Relaxed structures from a DFT study of Mg on Ag's site at the 1/2⟨110⟩ edge dislocation in Ag (Fm-3m)

They can include metastable forms and reference structures, such as a clean host or a free molecule. Learned potentials proposed many of the starting structures, and made any amorphous part.

The defect in the dipole's cell (Ag743Mg), relaxed in PBEsol with the first 500 atoms held:
744
Lattice="44.7243 0 0 0.0742 28.0606 2.4825 0 0 9.93" pbc="T T T"
Ag 2.851 1.278 0.74
Ag 17.828 1.309 0.727
Ag 5.831 1.37 0.713
Ag 8.823 1.406 0.7
Ag 11.834 1.407 0.698
Ag 14.84 1.382 0.706
Ag 26.768 0.944 0.816
Ag 29.738 0.881 0.825
Ag 32.713 0.858 0.827
Ag 35.686 0.871 0.828
Ag 38.652 0.923 0.821
Ag 41.619 1.02 0.801
Ag 23.794 1.052 0.793
Ag 44.594 1.149 0.772
Ag 20.813 1.187 0.76
Ag 2.205 8.219 0.763
Ag 18.615 8.267 0.823
Ag 4.942 8.344 0.886
Ag 15.89 8.344 0.969
Ag 7.666 8.354 1.034
Ag 10.408 8.318 1.119
Ag 13.159 8.323 1.093
Ag 7.291 3.689 1.427
Ag 10.323 3.689 1.405
Ag 13.361 3.683 1.412
Ag 16.388 3.652 1.448
Ag 22.384 3.413 1.539
Ag 1.283 3.509 1.516
Ag 19.396 3.549 1.497
Ag 4.277 3.631 1.471
Ag 36.99 10.206 1.524
Ag 39.812 10.262 1.542
Ag 28.304 3.215 1.581
Ag 31.247 3.175 1.585
Ag 34.188 3.17 1.587
Ag 37.128 3.201 1.586
Ag 25.353 3.294 1.567
Ag 40.073 3.27 1.574
Ag 43.03 3.377 1.551
Ag 42.62 10.367 1.566
Ag 0.684 10.513 1.605
Ag 39.712 17.345 1.584
Ag 3.462 10.659 1.667
Ag 6.243 10.733 1.748
Ag 17.342 10.686 1.708
Ag 42.49 17.479 1.653
Ag 0.55 17.631 1.697
Ag 3.353 17.748 1.724
Ag 6.171 17.817 1.743
Ag 14.646 17.824 1.748
Ag 9.02 10.729 1.817
Ag 11.79 10.718 1.832
Ag 14.562 10.723 1.789
Ag 8.997 17.844 1.758
Ag 11.822 17.844 1.761
Ag 8.808 5.973 2.09
Ag 11.844 5.965 2.076
Ag 14.892 5.957 2.115
Ag 17.975 5.896 2.209
Ag 5.738 5.956 2.161
Ag 41.464 5.625 2.344
Ag 23.972 5.651 2.331
Ag 44.409 5.737 2.311
Ag 21.005 5.773 2.288
Ag 2.676 5.865 2.253
Ag 29.819 5.511 2.363
Ag 32.726 5.492 2.366
Ag 35.631 5.503 2.367
Ag 38.542 5.545 2.361
Ag 26.904 5.562 2.354
Ag 38.371 12.588 2.378
Ag 41.173 12.672 2.41
Ag 43.964 12.809 2.443
Ag 7.437 27.154 2.445
Ag 10.408 27.176 2.444
Ag 13.383 27.163 2.445
Ag 2.026 12.96 2.481
Ag 4.818 13.067 2.527
Ag 40.976 19.775 2.482
Ag 40.269 26.726 2.541
Ag 43.249 26.849 2.509
Ag 1.503 26.981 2.479
Ag 19.326 27.015 2.471
Ag 4.472 27.089 2.455
Ag 16.354 27.112 2.452
Ag 7.614 13.105 2.576
Ag 10.404 13.104 2.605
Ag 13.193 13.098 2.594
Ag 15.985 13.076 2.55
Ag 43.745 19.926 2.555
Ag 1.839 20.052 2.575
Ag 4.688 20.14 2.578
Ag 7.549 20.188 2.581
Ag 10.413 20.203 2.584
Ag 13.275 20.193 2.583
Ag 34.289 26.625 2.573
Ag 37.287 26.649 2.564
Ag 1.36 1.215 3.238
Ag 4.34 1.331 3.207
Ag 19.32 1.252 3.226
Ag 7.325 1.394 3.187
Ag 10.328 1.41 3.181
Ag 13.339 1.399 3.183
Ag 16.335 1.353 3.197
Ag 34.17 7.833 3.171
Ag 37.033 7.854 3.174
Ag 39.893 7.911 3.177
Ag 42.737 8.008 3.181
Ag 0.821 8.142 3.21
Ag 39.749 14.986 3.238
Ag 28.253 0.907 3.305
Ag 31.225 0.865 3.309
Ag 34.2 0.86 3.31
Ag 37.169 0.891 3.308
Ag 25.282 0.993 3.289
Ag 40.134 0.966 3.295
Ag 22.304 1.118 3.26
Ag 43.105 1.082 3.269
Ag 19.987 8.192 3.252
Ag 3.578 8.291 3.299
Ag 42.539 15.107 3.282
Ag 0.601 15.26 3.319
Ag 17.251 8.322 3.375
Ag 6.304 8.363 3.445
Ag 3.395 15.386 3.351
Ag 6.198 15.457 3.383
Ag 9.004 15.478 3.409
Ag 11.808 15.476 3.415
Ag 14.612 15.46 3.395
Ag 0.195 22.325 3.434
Ag 3.134 22.431 3.405
Ag 6.052 22.502 3.391
Ag 8.961 22.537 3.387
Ag 11.866 22.54 3.388
Ag 14.774 22.515 3.392
Ag 14.527 8.338 3.522
Ag 41.941 22.197 3.485
Ag 9.034 8.334 3.572
Ag 11.785 8.315 3.603
Ag 38.895 22.092 3.571
Ag 5.781 3.67 3.93
Ag 8.806 3.692 3.894
Ag 11.843 3.686 3.887
Ag 14.876 3.675 3.91
Ag 23.871 3.349 4.037
Ag 41.549 3.32 4.047
Ag 44.516 3.442 4.017
Ag 20.892 3.481 4.002
Ag 2.778 3.575 3.977
Ag 17.894 3.609 3.955
Ag 38.402 10.228 4.015
Ag 41.218 10.309 4.035
Ag 26.83 3.249 4.058
Ag 29.776 3.19 4.066
Ag 32.718 3.168 4.068
Ag 35.658 3.181 4.069
Ag 38.599 3.23 4.064
Ag 44.016 10.436 4.065
Ag 2.073 10.59 4.115
Ag 41.101 17.405 4.104
Ag 4.852 10.708 4.189
Ag 15.952 10.715 4.233
Ag 43.88 17.557 4.16
Ag 1.949 17.695 4.195
Ag 4.76 17.789 4.216
Ag 7.584 17.835 4.234
Ag 10.41 17.846 4.244
Ag 13.234 17.837 4.239
Ag 43.327 24.556 4.23
Ag 1.575 24.684 4.197
Ag 4.529 24.784 4.176
Ag 7.472 24.844 4.168
Ag 16.298 24.805 4.175
Ag 10.412 24.866 4.168
Ag 13.353 24.854 4.169
Ag 7.633 10.738 4.27
Ag 10.406 10.721 4.314
Ag 13.175 10.72 4.3
Ag 37.328 24.352 4.319
Ag 40.337 24.427 4.273
Ag 16.433 5.937 4.64
Ag 7.278 5.972 4.6
Ag 10.327 5.968 4.559
Ag 13.363 5.963 4.571
Ag 19.499 5.839 4.736
Ag 4.199 5.92 4.693
Ag 28.363 5.532 4.842
Ag 31.273 5.498 4.847
Ag 34.178 5.494 4.849
Ag 37.086 5.52 4.848
Ag 25.441 5.602 4.827
Ag 40.001 5.581 4.837
Ag 22.495 5.708 4.795
Ag 42.932 5.678 4.812
Ag 1.173 5.801 4.769
Ag 39.773 12.623 4.877
Ag 42.57 12.736 4.909
Ag 0.633 12.886 4.944
Ag 39.609 19.711 4.902
Ag 2.988 27.04 4.948
Ag 5.954 27.127 4.931
Ag 14.869 27.143 4.93
Ag 17.839 27.069 4.942
Ag 8.922 27.17 4.926
Ag 11.896 27.174 4.927
Ag 3.421 13.022 4.986
Ag 6.216 13.094 5.035
Ag 42.354 19.851 5.01
Ag 38.779 26.68 5.037
Ag 41.759 26.784 5.008
Ag 44.739 26.916 4.976
Ag 20.815 26.952 4.968
Ag 9.01 13.107 5.078
Ag 11.798 13.101 5.087
Ag 14.588 13.092 5.058
Ag 0.425 19.994 5.052
Ag 3.261 20.101 5.06
Ag 6.118 20.168 5.062
Ag 8.981 20.199 5.065
Ag 11.844 20.201 5.067
Ag 14.705 20.178 5.064
Ag 35.791 26.632 5.053
Ag 44.594 1.149 5.736
Ag 20.813 1.187 5.725
Ag 2.851 1.278 5.705
Ag 17.828 1.309 5.692
Ag 5.831 1.37 5.678
Ag 8.823 1.406 5.665
Ag 11.834 1.407 5.663
Ag 14.84 1.382 5.671
Ag 35.602 7.84 5.655
Ag 38.464 7.878 5.658
Ag 41.318 7.954 5.66
Ag 44.147 8.07 5.673
Ag 2.206 8.219 5.728
Ag 41.145 15.039 5.744
Ag 26.768 0.944 5.781
Ag 29.738 0.881 5.79
Ag 32.713 0.858 5.792
Ag 35.686 0.87 5.793
Ag 38.651 0.923 5.786
Ag 41.619 1.02 5.766
Ag 23.794 1.052 5.758
Ag 18.615 8.267 5.788
Ag 43.932 15.184 5.784
Ag 1.997 15.329 5.818
Ag 4.796 15.429 5.849
Ag 4.942 8.344 5.851
Ag 15.89 8.344 5.934
Ag 7.601 15.472 5.88
Ag 10.407 15.479 5.898
Ag 13.21 15.471 5.89
Ag 43.437 22.262 5.939
Ag 1.668 22.382 5.9
Ag 4.594 22.471 5.879
Ag 7.507 22.523 5.871
Ag 10.414 22.542 5.87
Ag 13.32 22.531 5.872
Ag 16.231 22.489 5.879
Ag 7.666 8.354 5.999
Ag 40.428 22.137 6.005
Ag 10.408 8.318 6.084
Ag 13.159 8.323 6.058
Ag 4.277 3.631 6.436
Ag 7.291 3.689 6.392
Ag 10.324 3.689 6.37
Ag 13.361 3.683 6.378
Ag 16.388 3.652 6.413
Ag 28.304 3.215 6.546
Ag 25.353 3.294 6.532
Ag 40.073 3.27 6.54
Ag 22.384 3.413 6.504
Ag 43.03 3.377 6.516
Ag 1.283 3.509 6.481
Ag 19.396 3.549 6.462
Ag 36.99 10.206 6.489
Ag 39.812 10.262 6.507
Ag 42.62 10.367 6.531
Ag 39.712 17.345 6.549
Ag 31.247 3.175 6.55
Ag 34.188 3.17 6.552
Ag 37.128 3.201 6.55
Ag 0.684 10.512 6.57
Ag 3.462 10.659 6.632
Ag 42.49 17.479 6.618
Ag 8.942 24.859 6.65
Ag 6.243 10.733 6.713
Ag 17.343 10.687 6.673
Ag 0.55 17.631 6.662
Ag 3.353 17.748 6.689
Ag 6.171 17.817 6.708
Ag 8.997 17.844 6.723
Ag 11.822 17.844 6.725
Ag 14.646 17.824 6.713
Ag 41.834 24.489 6.733
Ag 0.092 24.622 6.695
Ag 3.054 24.738 6.667
Ag 6.001 24.819 6.653
Ag 14.825 24.834 6.654
Ag 17.773 24.765 6.664
Ag 11.883 24.864 6.651
Ag 9.02 10.73 6.781
Ag 11.79 10.718 6.797
Ag 14.563 10.723 6.754
Ag 38.835 24.379 6.779
Ag 11.843 5.965 7.041
Ag 5.738 5.956 7.126
Ag 8.807 5.973 7.055
Ag 14.893 5.957 7.08
Ag 2.676 5.865 7.218
Ag 17.974 5.896 7.174
Ag 29.819 5.511 7.328
Ag 32.726 5.492 7.331
Ag 35.631 5.503 7.332
Ag 38.542 5.546 7.326
Ag 26.904 5.562 7.319
Ag 41.464 5.625 7.309
Ag 23.972 5.651 7.296
Ag 44.409 5.737 7.276
Ag 21.005 5.773 7.252
Ag 38.371 12.589 7.343
Ag 41.173 12.673 7.375
Ag 43.964 12.809 7.408
Ag 2.026 12.96 7.446
Ag 40.976 19.775 7.447
Ag 1.503 26.981 7.444
Ag 19.326 27.015 7.436
Ag 4.472 27.089 7.42
Ag 16.354 27.112 7.416
Ag 7.437 27.154 7.41
Ag 10.408 27.176 7.409
Ag 13.383 27.163 7.411
Ag 4.818 13.067 7.492
Ag 7.614 13.105 7.541
Ag 15.985 13.076 7.515
Ag 43.745 19.926 7.52
Ag 1.839 20.052 7.54
Ag 4.688 20.14 7.543
Ag 7.549 20.188 7.546
Ag 10.413 20.203 7.549
Ag 13.275 20.193 7.548
Ag 34.289 26.625 7.538
Ag 37.287 26.649 7.529
Ag 40.269 26.726 7.506
Ag 43.249 26.849 7.474
Ag 10.404 13.104 7.57
Ag 13.192 13.098 7.559
Ag 10.327 1.41 8.146
Ag 13.339 1.398 8.148
Ag 34.17 7.833 8.136
Ag 37.033 7.854 8.139
Ag 39.893 7.911 8.141
Ag 42.737 8.008 8.146
Ag 22.304 1.118 8.225
Ag 43.105 1.082 8.234
Ag 1.36 1.215 8.203
Ag 4.34 1.331 8.172
Ag 19.32 1.252 8.191
Ag 7.325 1.394 8.152
Ag 16.335 1.353 8.162
Ag 0.821 8.142 8.175
Ag 19.987 8.192 8.217
Ag 39.749 14.986 8.203
Ag 42.539 15.107 8.247
Ag 28.253 0.907 8.27
Ag 31.225 0.865 8.274
Ag 34.2 0.86 8.275
Ag 37.169 0.891 8.273
Ag 25.282 0.993 8.254
Ag 40.134 0.966 8.26
Ag 3.578 8.291 8.264
Ag 17.251 8.322 8.34
Ag 0.601 15.26 8.284
Ag 3.395 15.386 8.316
Ag 6.198 15.457 8.348
Ag 6.304 8.363 8.41
Ag 9.004 15.478 8.374
Ag 11.808 15.476 8.38
Ag 14.612 15.46 8.36
Ag 41.941 22.198 8.45
Ag 0.196 22.325 8.399
Ag 3.134 22.43 8.37
Ag 6.052 22.502 8.356
Ag 8.961 22.537 8.352
Ag 11.866 22.54 8.353
Ag 14.774 22.515 8.357
Ag 9.034 8.333 8.537
Ag 14.527 8.338 8.487
Ag 38.895 22.092 8.536
Ag 11.785 8.315 8.568
Ag 2.778 3.575 8.942
Ag 17.894 3.609 8.92
Ag 5.782 3.67 8.895
Ag 8.805 3.692 8.86
Ag 11.843 3.686 8.852
Ag 14.877 3.675 8.874
Ag 26.83 3.249 9.023
Ag 29.776 3.19 9.031
Ag 32.718 3.168 9.033
Ag 35.658 3.181 9.034
Ag 38.599 3.23 9.029
Ag 23.871 3.349 9.002
Ag 41.55 3.319 9.012
Ag 44.516 3.442 8.982
Ag 20.893 3.481 8.967
Ag 38.402 10.228 8.98
Ag 41.218 10.309 9
Ag 44.016 10.436 9.03
Ag 2.073 10.59 9.08
Ag 41.101 17.405 9.068
Ag 43.88 17.557 9.124
Ag 4.529 24.783 9.141
Ag 7.472 24.844 9.133
Ag 16.298 24.805 9.14
Ag 10.413 24.866 9.133
Ag 13.353 24.854 9.134
Ag 4.852 10.708 9.154
Ag 7.633 10.737 9.235
Ag 15.952 10.715 9.198
Ag 1.949 17.695 9.159
Ag 4.761 17.789 9.18
Ag 7.584 17.835 9.198
Ag 10.41 17.847 9.208
Ag 13.234 17.837 9.203
Ag 40.337 24.427 9.238
Ag 43.327 24.556 9.195
Ag 1.575 24.684 9.162
Ag 10.405 10.721 9.279
Ag 13.175 10.721 9.265
Ag 37.328 24.352 9.284
Ag 10.328 5.968 9.524
Ag 13.363 5.963 9.535
Ag 16.434 5.937 9.606
Ag 7.278 5.973 9.566
Ag 1.173 5.801 9.734
Ag 19.5 5.839 9.701
Ag 4.199 5.92 9.658
Ag 28.363 5.532 9.807
Ag 31.273 5.498 9.812
Ag 34.178 5.494 9.814
Ag 37.086 5.52 9.813
Ag 25.441 5.602 9.792
Ag 40.001 5.581 9.802
Ag 22.495 5.708 9.76
Ag 42.932 5.678 9.777
Ag 39.773 12.623 9.842
Ag 42.57 12.736 9.874
Ag 0.633 12.886 9.909
Ag 39.609 19.711 9.866
Ag 44.739 26.916 9.94
Ag 2.988 27.04 9.912
Ag 20.815 26.952 9.932
Ag 5.954 27.127 9.895
Ag 14.869 27.143 9.894
Ag 17.839 27.069 9.906
Ag 8.921 27.17 9.89
Ag 11.896 27.174 9.892
Ag 3.421 13.022 9.951
Ag 6.216 13.094 10
Ag 9.01 13.106 10.043
Ag 14.588 13.092 10.023
Ag 42.354 19.851 9.974
Ag 0.425 19.994 10.016
Ag 3.261 20.101 10.024
Ag 6.118 20.168 10.026
Ag 8.981 20.199 10.029
Ag 11.844 20.201 10.031
Ag 14.705 20.178 10.028
Ag 35.791 26.632 10.017
Ag 38.779 26.68 10.001
Ag 41.759 26.784 9.972
Ag 11.798 13.101 10.052
Ag 35.602 7.84 10.62
Ag 38.464 7.878 10.623
Ag 41.318 7.954 10.625
Ag 44.147 8.07 10.638
Ag 41.145 15.039 10.708
Ag 43.932 15.184 10.748
Ag 1.997 15.329 10.782
Ag 4.796 15.429 10.813
Ag 7.601 15.472 10.844
Ag 4.595 22.471 10.843
Ag 7.507 22.523 10.835
Ag 10.414 22.542 10.834
Ag 13.32 22.531 10.836
Ag 16.231 22.489 10.843
Ag 10.406 15.479 10.862
Ag 13.21 15.471 10.854
Ag 43.437 22.262 10.903
Ag 1.668 22.382 10.864
Ag 40.428 22.137 10.969
Ag 3.054 24.739 11.631
Ag 6.002 24.819 11.617
Ag 14.825 24.834 11.618
Ag 17.773 24.765 11.628
Ag 8.943 24.859 11.614
Ag 11.883 24.864 11.615
Ag 38.835 24.379 11.743
Ag 41.834 24.489 11.697
Ag 0.092 24.622 11.659
Ag 21.371 8.113 0.734
Ag 28.517 10.221 1.529
Ag 31.339 10.194 1.513
Ag 34.164 10.188 1.511
Ag 25.702 10.288 1.553
Ag 22.903 10.407 1.585
Ag 20.121 10.562 1.635
Ag 25.83 17.374 1.585
Ag 23.051 17.516 1.648
Ag 20.266 17.664 1.696
Ag 17.463 17.769 1.725
Ag 32.774 19.72 2.148
Ag 30.026 19.702 2.203
Ag 35.521 19.691 2.205
Ag 32.76 12.557 2.337
Ag 35.565 12.558 2.349
Ag 27.298 19.698 2.336
Ag 38.247 19.675 2.345
Ag 27.154 12.606 2.39
Ag 29.957 12.57 2.353
Ag 24.357 12.707 2.422
Ag 21.568 12.853 2.457
Ag 18.779 12.995 2.499
Ag 24.566 19.807 2.477
Ag 25.291 26.755 2.536
Ag 22.305 26.885 2.502
Ag 21.798 19.96 2.551
Ag 18.982 20.08 2.573
Ag 16.134 20.155 2.579
Ag 31.278 26.631 2.572
Ag 28.277 26.667 2.561
Ag 31.308 7.837 3.17
Ag 25.595 7.933 3.179
Ag 28.447 7.867 3.173
Ag 22.768 8.043 3.196
Ag 31.373 14.935 3.153
Ag 34.161 14.929 3.151
Ag 36.954 14.932 3.187
Ag 25.788 15.014 3.245
Ag 28.581 14.95 3.194
Ag 22.998 15.145 3.286
Ag 20.21 15.296 3.322
Ag 17.414 15.406 3.359
Ag 20.631 22.358 3.431
Ag 17.692 22.455 3.404
Ag 23.611 22.23 3.483
Ag 26.662 22.115 3.57
Ag 29.739 22.073 3.651
Ag 32.778 22.068 3.678
Ag 35.819 22.06 3.654
Ag 32.772 17.316 3.92
Ag 35.543 17.3 3.949
Ag 27.108 10.247 4.024
Ag 29.928 10.204 4.002
Ag 32.752 10.189 3.992
Ag 35.578 10.193 3.999
Ag 27.222 17.332 4.025
Ag 30.005 17.312 3.95
Ag 38.321 17.309 4.024
Ag 24.3 10.341 4.05
Ag 21.511 10.483 4.089
Ag 24.437 17.437 4.103
Ag 18.732 10.634 4.151
Ag 21.661 17.593 4.158
Ag 18.867 17.723 4.194
Ag 16.056 17.801 4.22
Ag 22.226 24.589 4.225
Ag 19.253 24.715 4.192
Ag 31.262 24.35 4.346
Ag 34.3 24.343 4.347
Ag 28.233 24.371 4.315
Ag 25.22 24.455 4.268
Ag 31.396 19.715 4.644
Ag 34.149 19.71 4.645
Ag 28.658 19.692 4.746
Ag 31.36 12.561 4.824
Ag 34.163 12.555 4.822
Ag 36.969 12.568 4.845
Ag 36.885 19.673 4.751
Ag 28.556 12.585 4.852
Ag 25.754 12.652 4.888
Ag 22.961 12.775 4.921
Ag 25.935 19.735 4.894
Ag 20.174 12.929 4.959
Ag 17.383 13.045 5.006
Ag 23.191 19.883 5.005
Ag 20.396 20.026 5.048
Ag 26.783 26.703 5.033
Ag 23.799 26.816 5.001
Ag 17.56 20.123 5.059
Ag 29.775 26.644 5.05
Ag 32.784 26.625 5.056
Ag 32.769 14.931 5.629
Ag 35.557 14.927 5.648
Ag 29.877 7.848 5.654
Ag 32.739 7.831 5.652
Ag 27.019 7.894 5.659
Ag 24.177 7.982 5.667
Ag 21.37 8.112 5.698
Ag 29.98 14.938 5.651
Ag 38.352 14.95 5.695
Ag 27.185 14.974 5.704
Ag 24.39 15.071 5.749
Ag 21.603 15.222 5.787
Ag 18.813 15.359 5.823
Ag 16.013 15.439 5.86
Ag 22.115 22.295 5.935
Ag 19.158 22.411 5.898
Ag 25.129 22.165 6.004
Ag 28.208 22.092 6.096
Ag 37.354 22.066 6.1
Ag 31.262 22.07 6.154
Ag 34.295 22.063 6.155
Ag 31.388 17.314 6.413
Ag 34.157 17.309 6.409
Ag 28.517 10.221 6.494
Ag 31.34 10.191 6.477
Ag 34.165 10.188 6.476
Ag 25.702 10.288 6.518
Ag 22.902 10.404 6.549
Ag 28.613 17.315 6.465
Ag 36.931 17.296 6.466
Ag 20.121 10.562 6.6
Ag 25.832 17.372 6.551
Ag 23.051 17.512 6.618
Ag 20.266 17.664 6.66
Ag 17.463 17.768 6.69
Ag 23.722 24.519 6.727
Ag 20.737 24.656 6.689
Ag 32.781 24.346 6.833
Ag 35.816 24.342 6.818
Ag 26.724 24.403 6.775
Ag 29.747 24.357 6.817
Ag 32.772 19.719 7.113
Ag 30.022 19.703 7.168
Ag 35.52 19.691 7.17
Ag 29.96 12.564 7.317
Ag 32.761 12.556 7.302
Ag 35.565 12.558 7.314
Ag 27.296 19.705 7.302
Ag 38.247 19.675 7.31
Ag 27.154 12.61 7.353
Ag 24.354 12.701 7.385
Ag 21.567 12.852 7.422
Ag 24.569 19.803 7.443
Ag 18.779 12.996 7.464
Ag 21.8 19.959 7.515
Ag 18.982 20.08 7.537
Ag 16.134 20.155 7.544
Ag 31.278 26.631 7.537
Ag 28.277 26.667 7.526
Ag 25.291 26.754 7.5
Ag 22.307 26.883 7.466
Ag 31.308 7.837 8.135
Ag 25.595 7.933 8.144
Ag 28.447 7.867 8.138
Ag 31.375 14.934 8.117
Ag 34.162 14.928 8.117
Ag 22.768 8.042 8.161
Ag 28.583 14.949 8.156
Ag 36.954 14.932 8.152
Ag 25.787 15.015 8.208
Ag 22.997 15.144 8.25
Ag 20.21 15.297 8.288
Ag 17.414 15.406 8.324
Ag 23.614 22.229 8.447
Ag 20.632 22.357 8.396
Ag 17.693 22.455 8.369
Ag 26.663 22.12 8.535
Ag 29.739 22.076 8.616
Ag 32.778 22.067 8.643
Ag 35.819 22.06 8.618
Ag 29.997 17.313 8.915
Ag 32.777 17.315 8.885
Ag 35.545 17.3 8.914
Ag 27.108 10.247 8.988
Ag 29.927 10.203 8.967
Ag 32.752 10.189 8.958
Ag 35.578 10.194 8.964
Ag 24.3 10.341 9.015
Mg 27.223 17.336 8.99
Ag 38.323 17.309 8.989
Ag 21.511 10.482 9.055
Ag 18.733 10.634 9.116
Ag 24.446 17.436 9.067
Ag 21.656 17.593 9.123
Ag 18.865 17.723 9.159
Ag 16.055 17.801 9.185
Ag 25.22 24.457 9.234
Ag 22.227 24.589 9.188
Ag 19.253 24.715 9.157
Ag 34.3 24.343 9.312
Ag 28.233 24.373 9.281
Ag 31.263 24.35 9.311
Ag 31.398 19.715 9.609
Ag 34.15 19.71 9.609
Ag 28.662 19.692 9.714
Ag 36.886 19.673 9.717
Ag 28.555 12.583 9.816
Ag 31.358 12.561 9.789
Ag 34.162 12.555 9.788
Ag 36.968 12.568 9.81
Ag 25.755 12.65 9.852
Ag 22.962 12.776 9.886
Ag 20.175 12.929 9.925
Ag 25.932 19.743 9.862
Ag 17.383 13.045 9.971
Ag 23.188 19.883 9.971
Ag 20.395 20.025 10.012
Ag 17.56 20.123 10.024
Ag 29.775 26.644 10.016
Ag 32.784 26.625 10.021
Ag 26.783 26.704 9.998
Ag 23.798 26.816 9.966
Ag 29.877 7.848 10.619
Ag 32.739 7.832 10.617
Ag 27.019 7.894 10.624
Ag 24.177 7.982 10.632
Ag 29.977 14.941 10.615
Ag 32.767 14.932 10.594
Ag 35.557 14.927 10.613
Ag 38.352 14.95 10.66
Ag 27.185 14.97 10.667
Ag 24.393 15.073 10.713
Ag 21.606 15.223 10.752
Ag 16.013 15.439 10.825
Ag 18.813 15.359 10.788
Ag 22.115 22.296 10.9
Ag 19.159 22.411 10.862
Ag 25.124 22.175 10.972
Ag 28.201 22.089 11.064
Ag 31.26 22.07 11.118
Ag 34.296 22.064 11.12
Ag 37.354 22.066 11.065
Ag 28.612 17.314 11.429
Ag 31.389 17.317 11.373
Ag 34.157 17.309 11.375
Ag 36.931 17.296 11.43
Ag 26.724 24.405 11.742
Ag 23.719 24.524 11.694
Ag 20.737 24.656 11.653
Ag 32.781 24.346 11.798
Ag 35.816 24.342 11.783
Ag 29.746 24.355 11.782
